Computed values

Pt2Al9 (P21/c) | PBEsol | smallest first-neighbour distance of aluminum 2.512 Å | first-shell Al bond distance (max.) 3.193 Å
Al3GaP4 (Cm) | PBEsol | smallest first-neighbour distance of aluminum 2.362 Å | first-shell Al bond distance (max.) 2.376 Å
In2GaAlN4 (P21) | PBEsol | smallest first-neighbour distance of aluminum 1.877 Å | first-shell Al bond distance (max.) 1.949 Å
ScAl3O6 (Cm) | PBE | smallest first-neighbour distance of aluminum 1.772 Å | first-shell Al bond distance (max.) 2.160 Å
eta2-AlCu | r2SCAN | smallest first-neighbour distance of aluminum 2.380 Å | first-shell Al bond distance (max.) 3.052 Å
CoNiAl2 (P2/m) | PBEsol | smallest first-neighbour distance of aluminum 2.479 Å | first-shell Al bond distance (max.) 2.695 Å
ordered Ga0.375Al0.625N (Cm) | PBEsol | smallest first-neighbour distance of aluminum 1.883 Å | first-shell Al bond distance (max.) 1.909 Å
GaAlSe3 (C2/m) | PBE | smallest first-neighbour distance of aluminum 2.539 Å | first-shell Al bond distance (max.) 2.646 Å
InGaAl2O6 (Cm) | LDA | smallest first-neighbour distance of aluminum 1.741 Å | first-shell Al bond distance (max.) 2.074 Å
Ga5AlN6 (Cm) | PBEsol | smallest first-neighbour distance of aluminum 1.892 Å | first-shell Al bond distance (max.) 1.904 Å